Computed values

| Crystal | Space group | Functional | Elastic stiffness C11 [GPa] | Elastic stiffness C12 [GPa] | Elastic stiffness C13 [GPa] | Elastic stiffness C22 [GPa] | Elastic stiffness C23 [GPa] | Elastic stiffness C33 [GPa] |
|---|---|---|---|---|---|---|---|---|
| YZn3 | Pmmn | r²SCAN | 162 | 40.6 | 57.2 | 112 | 72.6 | 110 |